Calculated properties

Q: What does r2SCAN-D4/SMD//B3LYP-D4 give for the aqueous cleavage of the Si-H bond of Si(SiH3)3-H (a cluster model of silicon) by water (helped by F⁻) (3 further explicit waters, etchant at 1 mol/L, associative path) (remark: this method missed its lab check)?
A: The G(reactant complex) − G(separated reactants) at 25 °C is 27.9 kJ mol⁻¹, the Gibbs energy change at 25 °C on going from the separated reactants to transition state 1 (Si-O formation accompanied by 2 H transfers) is 101.4 kJ mol⁻¹, the ΔG of the adduct intermediate with respect to the separate reactants at 25 °C is 97.7 kJ mol⁻¹, the relative Gibbs energy of TS2 (Si-H cleavage and H transfer, 25 °C, separated reactants = 0) is 132.9 kJ mol⁻¹ and the G<sub>rel</sub> of the product complex (25 °C, reference: infinitely separated reactants) is -22.7 kJ mol⁻¹.

Q: What does r2SCAN-D4/SMD//B3LYP-D4 give for AlF<sub>2</sub>(H<sub>2</sub>O)–OAl(OH)<sub>2</sub>(H<sub>2</sub>O) + H<sub>3</sub>O⁺(aq) (Al–O acid hydrolysis, Al<sub>2</sub>O<sub>3</sub> cluster model) (3 further explicit waters, etchant at 1 mol/L, hydrolysis) (remark: this method missed its lab check; includes the metal's uptake of water; the metal may hold too few waters; forms with a further bridge, which can be much lower, were left out)?
A: The G(reactant complex) − G(separated reactants) at 25 °C is -44.3 kJ mol⁻¹, the ΔG<sub>TS</sub> relative to the free reactants for Al–O bond scission at 25 °C is 7.6 kJ mol⁻¹ and the G<sub>rel</sub> of the product complex (25 °C, reference: infinitely separated reactants) is -21.7 kJ mol⁻¹.

Task: estimate the PBE0-D3(BJ)/SMD//B3LYP-D4 result for the reaction of the OH⁻ anion with Sn(OH)<sub>3</sub>–OSn(OH)<sub>3</sub> (model compound for SnO<sub>2</sub>) that cleaves the Sn–O linkage in water (no further explicit waters, etchant at 1 mol/L, hydrolysis) (remark: this method missed its lab check; includes the metal's uptake of water; the metal may hold too few waters; with so few waters the separated reactants lie too high, so the etchant seems too reactive; forms with a further bridge, which can be much lower, were left out).
Answer: G(reactant complex) − G(separated reactants) at 25 °C -118.9 kJ mol⁻¹, ΔG<sub>TS</sub> relative to the free reactants for Sn–O bond scission at 25 °C -27.7 kJ mol⁻¹ and G<sub>rel</sub> of the product complex (25 °C, reference: infinitely separated reactants) -43.5 kJ mol⁻¹

Task: estimate the r2SCAN-D4/SMD//B3LYP-D4 result for the breaking of the Ga-Sb bond in a cluster model of GaSb, GaCl<sub>2</sub>(H<sub>2</sub>O)-SbH<sub>2</sub>, on reaction with HBr in the aqueous phase (3 further explicit waters, etchant at 1 mol/L, its parts already together, a path on which the metal first binds the new group) (remark: this method missed its lab check; a structure keeps a stray imaginary mode; includes the metal's uptake of water; the metal may hold too few waters).
Answer: G(reactant complex) − G(separated reactants) at 25 °C 8.0 kJ mol⁻¹

Task: estimate the ωB97M-V/C-PCM//B3LYP-D4 result for the aqueous Si-N bond-breaking etch reaction between two HF molecules and the SiF<sub>3</sub>-NHSiH<sub>3</sub> cluster model of SiN_x (3 further explicit waters, etchant at 1 mol/L, its parts already together, associative path) (remark: this method missed its lab check).
Answer: G(reactant complex) − G(separated reactants) at 25 °C 37.2 kJ mol⁻¹, ΔG at 25 °C from the separated reactants to the first transition state (Si–F bond formation with hydrogen transfer) 43.5 kJ mol⁻¹, ΔG for forming the first intermediate, an adduct, from the separate reactants at 25 °C 22.6 kJ mol⁻¹, relative Gibbs energy of the adduct INT2 (25 °C, separated reactants as zero) -15.7 kJ mol⁻¹, ΔG‡ of TS3 for Si–F formation with H transfer at 25 °C, measured from the separated reactants -4.2 kJ mol⁻¹ and Gibbs free energy change for forming the third intermediate (adduct) from the isolated reactants at 25 °C -52.6 kJ mol⁻¹

Task: estimate the PBE0-D3(BJ)/SMD//B3LYP-D4 result for the reaction Ge(GeH<sub>3</sub>)(OH)<sub>2</sub>-GeH<sub>3</sub> + H<sub>2</sub>F<sub>3</sub>⁻ (Ge-Ge cleavage, aqueous, Ge cluster model) (3 further explicit waters, etchant at 1 mol/L, associative path) (remark: this method missed its lab check).
Answer: G(reactant complex) − G(separated reactants) at 25 °C 22.1 kJ mol⁻¹, G<sub>rel</sub> of the 1st TS (forming Ge–F bond, 25 °C, zero at separated reactants) 54.1 kJ mol⁻¹, ΔG for forming the first intermediate, an adduct, from the separate reactants at 25 °C 48.0 kJ mol⁻¹, G<sub>rel</sub> of the second TS (Ge–Ge bond rupture, 25 °C, zero at the isolated reactants) 118.0 kJ mol⁻¹, G<sub>rel</sub> of intermediate 2 after bond scission and attachment of a new group to the center (25 °C, reference: separated reactants) 110.4 kJ mol⁻¹ and Gibbs energy ΔG of transition state 3 (involving 2 hydrogen transfers) at 25 °C referenced to the reactants at infinite separation 115.9 kJ mol⁻¹

Task: estimate the LC-ωPBE-D3(BJ)/SMD//B3LYP-D4 result for the breaking of the Ga-O bond in a cluster model of Ga<sub>2</sub>O<sub>3</sub>, GaF<sub>2</sub>(H<sub>2</sub>O)-OGa(OH)<sub>2</sub>(H<sub>2</sub>O), on reaction with HCl in the aqueous phase (3 further explicit waters, etchant at 1 mol/L, its parts already together, a path on which the metal first binds the new group) (remark: this method missed its lab check; includes the metal's uptake of water; the metal may hold too few waters; forms with a further bridge, which can be much lower, were left out).
Answer: G(reactant complex) − G(separated reactants) at 25 °C -38.7 kJ mol⁻¹, G<sub>rel</sub> of the 1st TS (forming Ga–Cl bond, 25 °C, zero at separated reactants) 1.7 kJ mol⁻¹, free energy at 25 °C of the intermediate with the bond unbroken and a new non-aqua ligand on the metal centre, relative to the isolated reactants -45.8 kJ mol⁻¹, G<sub>rel</sub>(TS2) at 25 °C (Ga–O bond rupture, isolated reactants = 0) -8.9 kJ mol⁻¹ and G<sub>rel</sub> of the product complex (25 °C, reference: infinitely separated reactants) -27.0 kJ mol⁻¹

Task: estimate the ωB97M-V/SMD//B3LYP-D4 result for Ge-H bond breaking on germanium with H2O as the attacking species (GeH(GeH<sub>3</sub>)<sub>2</sub>-H cluster, aq.) (2 further explicit waters, in pure water, direct path with no adduct) (remark: this method missed its lab check).
Answer: G(reactant complex) − G(separated reactants) at 25 °C 19.4 kJ mol⁻¹, transition-state Gibbs energy with respect to the separated reactants at 25 °C (Ge-O bond forming, Ge-H bond breaking, hydrogen transfer) 214.8 kJ mol⁻¹ and G<sub>rel</sub> of the product complex (25 °C, reference: infinitely separated reactants) 26.9 kJ mol⁻¹